Computed values

| formula | symmetry | method | remark | mixing enthalpy with respect to R$\bar{3}$ SrBiO$_3$ and R$\bar{3}$ SrSbO$_3$ [meV atom⁻¹] |
|---|---|---|---|---|
| rhombohedral Sr$_2$BiSbO$_6$ | #148 | DFT (r2SCAN) | doubtful: the cell and its end members may not have kept one structure | -144.8 |